Simulation summary

La6ZrNbBi10 [P-31m] / DFT-r2SCAN / average volume per atom 30.4 Å³ per atom